DFT results

Crystal & Case & Method & Remark & Result \\
\hline
amorphous multicomponent oxide with In, Ga and Zn cations in a mole ratio of 1:3:6 & Zn atom (with a share of the trapped electrons; neighbours O at 1.93 and 1.98 Å; nearest metal Zn at 2.47 Å; 1.63 Å from the defect) at an O vacancy with one H 4.2 Å away (charge -1; as H on metal; the missing O was bonded to 1 Ga and 3 Zn; the metals nearest to the vacant site are Zn at 1.4 Å, Zn at 1.4 Å, Zn at 1.6 Å, Zn at 3.4 Å and Zn at 3.4 Å) & HSE06 ΔSCF on r2SCAN geometries & not checked against measurements; a learned potential made the glass; metals trap two of the electrons, and in HSE06 such forms are almost never as stable as charge +1; without the cell's charged background, about 0.2 eV higher per unit of positive charge & core-level Zn 2p binding-energy shift (relative to its element's mean in the defect-free film) 0.10 eV \\
a-GaZnO (Ga:Zn = 1:2) & Zn atom (neighbours O at 1.85, 1.87 and 2.02 Å; nearest metal Zn at 2.80 Å; 2.31 Å from the defect) at an O vacancy (charge +2; the missing O was bonded to 1 Ga and 3 Zn; nearest metals Ga at 2.1 Å, Zn at 2.3 Å, Zn at 2.4 Å, Zn at 2.5 Å and Zn at 3.2 Å) & r2SCAN ΔSCF & not checked against measurements; a learned potential made the glass; without the cell's charged background, about 0.2 eV higher per unit of positive charge & core-level Zn 2p binding-energy shift (relative to its element's mean in the defect-free film) 0.77 eV \\
a-GaZnO (Ga:Zn = 1:1) & Zn atom (neighbours O at 1.84, 1.90 and 1.97 Å; nearest metal Ga at 3.05 Å), defect-free, quenched sample 3 & HSE06 ΔSCF on r2SCAN geometries & not checked against measurements; a learned potential made the glass & core-level Zn 2p binding-energy shift (relative to its element's mean in the defect-free film) 0.64 eV \\
a-InZnO (In:Zn = 1:2) & Zn atom (with a share of the trapped electrons; neighbours O at 1.96, 2.02 and 2.06 Å; nearest metal Zn at 2.46 Å; 1.78 Å from the defect) at an O vacancy holding one H (charge -1; as H on metal; the missing O was bonded to 5 Zn; nearest metals Zn at 1.8 Å, Zn at 1.9 Å, Zn at 2.1 Å, Zn at 2.2 Å and Zn at 2.3 Å) & r2SCAN ΔSCF & not checked against measurements; a learned potential made the glass; it may ionize in a larger cell; metals trap two of the electrons, and in HSE06 such forms are almost never as stable as charge +1; without the cell's charged background, about 0.2 eV higher per unit of positive charge & core-level Zn 2p binding-energy shift (relative to its element's mean in the defect-free film) -0.17 eV \\
amorphous multicomponent oxide with In, Ga and Zn cations in a mole ratio of 4:1:1 & random atom, defect-free & r2SCAN ΔSCF & not checked against measurements; a learned potential made the glass & core-level Zn 2p binding-energy shift (relative to its element's mean in the defect-free film, mean over 14 sites) -0.08 eV; core-level Zn 2p binding-energy shift (relative to its element's mean in the defect-free film, lowest of 14 sites) -0.36 eV; core-level Zn 2p binding-energy shift (relative to its element's mean in the defect-free film, highest of 14 sites) 0.29 eV; scatter (1σ) of the core-level Zn 2p binding-energy shift (over 14 sites) 0.22 eV; core-level Zn 2p binding-energy shift (relative to its element's mean in the defect-free film, mean over the 8 sites where it's bonded to 4 O) 0.00 eV; core-level Zn 2p binding-energy shift (relative to its element's mean in the defect-free film, mean over the 6 sites where it's bonded to 5 O) -0.18 eV \\
a-InZnO (In:Zn = 1:5) & Zn atom (neighbours O at 1.97, 1.98 and 2.01 Å; H at 1.58 Å; nearest metal Zn at 2.72 Å; 1.58 Å from the defect) at interstitial H (charge -1; as H on metal; nearest metals Zn at 1.6 Å, Zn at 1.8 Å, Zn at 2.2 Å, Zn at 3.3 Å and Zn at 3.3 Å) & r2SCAN ΔSCF & not checked against measurements; a learned potential made the glass; usually not the lowest form at this charge; includes a lasting rearrangement of the glass; without the cell's charged background, about 0.2 eV higher per unit of positive charge & core-level Zn 2p binding-energy shift (relative to its element's mean in the defect-free film) 0.08 eV \\
amorphous In-Zn oxide (In:Zn = 1:3) & Zn atom (neighbours O at 1.92, 1.95 and 2.03 Å; H at 1.75 Å; nearest metal Zn at 2.96 Å; 1.75 Å from the defect) at an O vacancy holding one H (charge +1; as H on metal; the missing O was bonded to 4 Zn; nearest metals Zn at 1.9 Å, Zn at 2.0 Å, Zn at 2.1 Å, Zn at 2.7 Å and Zn at 3.4 Å) & LAK ΔSCF on r2SCAN geometries & not checked against measurements; a learned potential made the glass; without the cell's charged background, about 0.2 eV higher per unit of positive charge & core-level Zn 2p binding-energy shift (relative to its element's mean in the defect-free film) 0.49 eV \\
a-GaZnO (Ga:Zn = 1:5) & Zn atom (with a share of the trapped electrons; neighbours O at 1.94, 2.05 and 2.06 Å; nearest metal Zn at 2.52 Å; 2.62 Å from the defect) at interstitial H (charge -1; as a hydroxyl; nearest metals Ga at 2.2 Å, Ga at 2.5 Å, Zn at 2.6 Å, Zn at 2.6 Å and Zn at 2.9 Å) & r2SCAN ΔSCF & not checked against measurements; a learned potential made the glass; it may ionize in a larger cell; metals trap two of the electrons, and in HSE06 such forms are almost never as stable as charge +1; without the cell's charged background, about 0.2 eV higher per unit of positive charge & core-level Zn 2p binding-energy shift (relative to its element's mean in the defect-free film) -0.14 eV \\
amorphous In-Ga-Zn oxide (In:Ga:Zn = 1:1:4) & Zn atom (with a share of the trapped electrons; neighbours O at 1.98, 2.04 and 2.13 Å; nearest metal Ga at 2.56 Å; 1.64 Å from the defect) at an O vacancy with one H 2.1 Å away (charge -1; as H on metal; the missing O was bonded to 1 Ga and 2 Zn; the metals nearest to the vacant site are Ga at 1.5 Å, Zn at 1.6 Å, Zn at 1.9 Å, Ga at 3.3 Å and Zn at 3.4 Å) & HSE06 ΔSCF on r2SCAN geometries & not checked against measurements; a learned potential made the glass; it may ionize in a larger cell; metals trap two of the electrons, and in HSE06 such forms are almost never as stable as charge +1; without the cell's charged background, about 0.2 eV higher per unit of positive charge & core-level Zn 2p binding-energy shift (relative to its element's mean in the defect-free film) 0.13 eV \\